Simulation summary

1. reaction MoCp2Cl2* → Mo(cyclo[CCHCHCHCH])CpCl2* + H* on Mo(110) precovered with 9.1 NH per nm², 1.75 nm² of surface per periodic cell: harmonic transition-state theory on optB88-vdW//rev-vdW-DF2 (remark: the same calculation in rev-vdW-DF2 missed its lab check on clean surfaces' barriers; the layer has a lower arrangement that the search missed; the layer rearranges into a higher form than its reference, and a lower one may exist; the barrier may be too low, as DFT didn't follow the whole path; any barrier to entering the layer is left out; may be too fast, as any rise to the separated fragments isn't counted) log10 of the reaction probability per collision from the gas (300 °C, if the layer doesn't block it) 0.0